- In2NP (Cm), neutral In vacancy (site 1 of 6), 36-atom host supercell: r²SCAN mean outward displacement of first-shell atoms from the defect site -0.314 Å, greatest distance moved by any host atom 0.733 Å
- orthorhombic MgGeN2 (Pna21), Sn substituting for Ge, 1 in 8: SCAN (remark: doubtful: it includes the strain energy of another functional's geometry) substitution energy E_sub 1.1 eV
- Ti5Ge3 (P63/mcm): optB88-vdW DOS near E_F (about ±0.4 eV) 0.782 states/eV per atom
- L12 Au3Pt (Pm-3m): r²SCAN DOS near E_F (about ±0.4 eV) 0.460 states/eV per atom, mixing enthalpy (reference states: Pt and Au, both in space group Fm-3m) 32.65 meV per atom
- VMn3Ag3Se8 (R-3m), neutral Se vacancy (6-fold site), 30-atom cell, chemical potentials of the pure elements: PBEsol ΔE_f 1.5 eV
- (001) scheelite-type MoBaO4 surface, film 9.5 angstroms in thickness: HISS (remark: doubtful: it includes the strain energy of another functional's geometry) surface energy 0.4 J/m2
- Pd9TaSb2 (P4/mmm), neutral Sb vacancy, 24-atom cell, chemical potentials of the pure elements: PBEsol ΔE_f 1.8 eV
- Ga3InP3Sb (P3m1), Ga-site Zn (next to 1 P and 3 Sb), 1 in every 12 substituted: r²SCAN a 4.018 Å, length of lattice vector c 13.46 Å, average nearest-neighbor distance at the 4-coordinate dopant site 2.491 Å, relative change in mean atomic volume -0.747 %
- ZrTi2Nb6 (C2/m), (010) surface, 9.2 Å film: r2SCAN+SOC DOS near E_F (about ±0.2 eV) 1.359 states/eV per atom
- Au4Pd (I4/m): r²SCAN DOS near E_F (about ±0.4 eV) 0.304 states/eV per atom
- MoV3 (Fm-3m), Mo-site Nb, 1 in every 8 substituted: PBEsol DOS near E_F (about ±0.4 eV) 1.395 states/eV per atom
- Ni2ScGe3 (Fmmm): HSE06 DOS near E_F (about ±0.4 eV) 0.377 states/eV per atom
- Ni3B (I-4): SevenNet-0 (machine-learned potential) (remark: without LO-TO splitting) maximum zone-center phonon frequency (no LO-TO splitting) 503 1/cm
- Ga6Te2Se3S (Cm), atomically thin sheet, 1-layer slab: PBEsol+D3(BJ) calculated bandgap energy 1.8 eV
- AlTi2N (P63/mmc), Al-site Si, 12.5% Si substitution: optB88-vdW DOS near E_F (about ±0.4 eV) 0.442 states/eV per atom
- (010) SnPbS2 surface (C2/m), film 12.3 angstroms in thickness: HSE06 (remark: doubtful: it includes the strain energy of another functional's geometry) surface energy 0.1 J/m2
- VW4CN4 (P3m1), neutral W vacancy (site 4 of 4), 40-atom cell: HSE06 DOS near E_F (about ±0.4 eV) 0.268 states/eV per atom
- Mn2Fe3Ni2 (C2/m), (100) surface, 14.8 Å film: HSE06 (remark: not the ground state) DOS near E_F (about ±0.2 eV) 0.306 states/eV per atom, spin polarization near the Fermi level -32.57 %, maximum local spin moment 3.739 μB
- Al4CuNi2Pt (P4mm): r²SCAN a 2.921 Å, length of lattice vector c 11.91 Å, D_calc 7.908 g/cm³, ⟨d_NN⟩ 2.521 Å, smallest interatomic separation 2.468 Å
- (001) AuCaSr2 surface (Pnma), film 10.7 angstroms in thickness: r²SCAN DOS near E_F (about ±0.2 eV) 0.870 states/eV per atom
- Ga3In4As2Sb5 (P1), neutral In on the As site (next to 4 Ga and 2 In), 28-atom host supercell: HSE06 DOS near E_F (about ±0.4 eV) 0.398 states/eV per atom
- TaCrGaC (P-3m1), (11-20) surface, 6.0 Å film: PBEsol DOS near E_F (about ±0.2 eV) 0.699 states/eV per atom, spin polarization near the Fermi level 19.97 %, maximum local spin moment 1.765 μB
- (010) SnPb2MgSe4 surface (C2/m), film 10.4 angstroms in thickness: TM (remark: doubtful: it includes the strain energy of another functional's geometry) surface energy 0.5 J/m2
- IrNiSe4 (C2/m), Te substituting for Se (next to 2 Ir and 1 Ni), 1 in 24: HSE06+D3(BJ) substitution energy E_sub 0.2 eV
- Nb6CN2 (P-31m), (10-10) surface, 13.8 Å film: rev-vdW-DF2 DOS near E_F (about ±0.2 eV) 0.609 states/eV per atom
- Ni6In2SnSb (P2), Pb substituting for In (site 2 of 2), 1 in 6: PBEsol substitution energy E_sub 0.4 eV
- Mg3Ca4 (R-3): MEAM (force field) atomic volume 32 Å³/atom
- SnSrF6 (R-3): HSE12s calculated maximum bandgap in the neighbourhood of the Fermi energy 8.707 eV, calculated energy of the lowest unoccupied state relative to the highest occupied state 8.707 eV
- Au2Mg2Ba (I4/mmm): PBEsol DOS near E_F (about ±0.4 eV) 0.513 states/eV per atom
- PdAg2O2 (C2/m), neutral O vacancy, 35-atom host supercell: LDA calculated maximum bandgap in the neighbourhood of the Fermi energy 0.358 eV, calculated energy of the lowest unoccupied state relative to the highest occupied state 0.358 eV
- (100) Cd4MgS3Te2 surface (I-4m2), film 8.6 angstroms in thickness: r2SCAN+D3(BJ)-ATM IP 5.7 eV
- Hf3GeO8 (I-42m), Sc substituting for Hf (8-fold site), 1 in 12: PBEsol (remark: doubtful) M_tot per cell 0.246 μB, maximum local spin moment 0.011 μB